crystal, symmetry, case, theory, atomic volume [Å³/atom]
Cu2Se4SnSr, I-4, -, r2SCAN meta-GGA, 27
CuNb2Te4, P2_1/m, -, r²SCAN+rVV10, 24
Nb2Te, C2/m, -, r²SCAN+D4, 23
HZr16, P3m1, no spin, r2SCAN meta-GGA, 22